First-principles data

PBE predicts that Cd4S2SeTe (Cm) (remark: doubtful: it includes the strain energy of another functional's geometry) has a formation energy from the elements of -0.55 eV atom⁻¹.

PBE gives MgCo22C6 (Fm-3m) a largest on-site spin moment of 2.010 μ_B.